Simulation summary

r2SCAN+rVV10 run on barium rhodium phosphide (Ba₆Rh₂P) (space group C2/m) finished: mean Bader basin volume (Ba) = 32.5 Å³, mean Bader basin volume (Rh) = 44.3 Å³, mean Bader basin volume (P) = 41.2 Å³